Simulation summary

## intermetallic Fe3Pd4Cu [P4/mmm], neutral iron vacancy (V_Fe)
r²SCAN results
change in net spin moment caused by a single vacancy: -3.2 μ_B

## NdCr2B6 [Immm]
r²SCAN results
elongation of the Wulff shape: 1.1
Wulff shape flatness: 1.126
relative area of the most exposed facet family in the Wulff construction: 38 %
average surface energy γ_avg of the Wulff particle: 2.31 J m-2
nanoparticle formation energy (size 5 nm): -0.341 eV per atom
degree of sphericity of the equilibrium crystal habit: 0.94

## palladium selenide Pd2Se3 [Pmmn]
r²SCAN results
magnetization M: 0.00 μB per atom

## intermetallic Fe8Al3 [R-3m]
r2SCAN+rVV10 results
average surface energy γ_avg of the Wulff particle: 2.367 J m-2
Wulff shape flatness: 1.07
elongation of the Wulff shape: 1
nanoparticle formation energy (size 5 nm): 0.087 eV per atom